[ωB97M-V/SMD//B3LYP-D4 with no outer waters] MoO2(C2O4)2²⁻ ion in water solution, distorted octahedral, singlet, ligand bound by 4 carboxyl O; ligand, in any protonation state: oxalate: intrinsic atomic orbital charge on Mo = 1.86 e, mean intrinsic atomic orbital charge per oxalate ligand = -1.35 e, mean intrinsic atomic orbital charge per oxo ligand = -0.58 e
[DFT-HSE06] indium gallium zinc oxide (ZnInGaO4) in R3m, #160, W(Ga) (remark: a further charge may be stable): highest stable charge = 3 e, lowest stable charge = 0.00 e
[DD-RSH-CAM] 2H-MoS2 in P63/mmc, Sc on Mo's site (remark: less sure for a partly filled d or f shell; this method missed its lab check): transition level above valence band (0/-1) = 0.10 eV, transition level below conduction band (0/-1) = 1.37 eV, transition level above valence band (-1/-2) = 0.89 eV, transition level below conduction band (-1/-2) = 0.57 eV
[DFT-r2SCAN] a-In–Ga–Zn–O with cation ratio In:Ga:Zn = 1:3:6, Zn atom (bonded to 4 O; 3.53 Å from the defect) at an O vacancy (charge +2; the missing O was bonded to 1 Ga and 2 Zn; nearest metals Ga at 1.8 Å, Zn at 2.6 Å, Zn at 3.0 Å, Zn at 3.3 Å and Zn at 3.5 Å) (remark: such values missed their lab check; a learned potential made the glass; includes a lasting rearrangement of the glass): quadrupole coupling C_Q of ⁶⁷Zn = 20.7 MHz, field-gradient asymmetry η = 0.49
[transition-state theory on r²SCAN+rVV10] Cu2O(100) with 5.6 bridging OH per nm² (a model of copper's native oxide), HfCl4 adsorbed on a full inhibitor layer of (dimethylamino)trimethylsilane (bound by SiMe3(NMe2) + H* → SiC3H9* + C2H7N; 2.8 per nm²), 1.43 nm² cell, gas at 10 Pa (remark: not checked against measurements; with estimated vibrations): log10 of the equilibrium fractional coverage by the intact molecule, ignoring reactions (250 °C) = -10.1
[r²SCAN-D4//ωB97X-D3(BJ)] polar dissociation of an isolated InF(NH2)2 molecule to In(NH2)2⁺ and F⁻ by electron impact (remark: not checked against measurements): thermochemical threshold energy at 0 K = 8.28 eV
[DFT-HSE06] 4H-silicon carbide, N(i)-P(Si) associate, 4H polytype, charge +1, spin 1/2, on the quasi-cubic site of Si, about C1 symmetry, nucleus: Si with 1 N at 1.72 Å and 3 C at 1.84 to 1.91 Å, 2.53 Å from the atom with the most spin, mean of 2 alike (remark: the isotropic part lacks core polarization): principal ²⁹Si hyperfine value (smallest in size) = -65.7 MHz, principal ²⁹Si hyperfine value (middle in size) = -66.5 MHz, principal ²⁹Si hyperfine value (largest in size) = -81.4 MHz
[CCSD(T) with measured sublimation enthalpies] reaction RuCp2(g) + 15 H2(g) → Ru(s) + 10 CH4(g): reaction enthalpy at 298 K = -10.17 eV